Calculated properties

HfI$_4$ adsorbed on hydroxylated α-quartz SiO$_2$(0001) with 9.7 geminal OH groups per nm², undissociated, 0.70 molecules/nm² by r2SCAN+rVV10 → Bader net charge on the adsorbed molecule or its fragments 0.07 e, ΔE$_{vac}$ on adsorption 0.43 eV
parallel bilayer of ZrS2 on GaSe in AbbA AbC stacking, registry given bottom first, anions in caps, strained to a shared lattice constant a by optB86b-vdW (remark: not checked against measurements; sensitive to the choice of valence shells) → ΔE$_{stack}$ (reference: AbbA BcA) 69.79 meV per unit cell, interlayer spacing d (between the facing atomic planes) 3.621 Å